Simulation summary

Task: estimate the DFT (PBEsol) result for CaH4O2Br2 [C2/m].
Answer: volume 18.6 Å³ per atom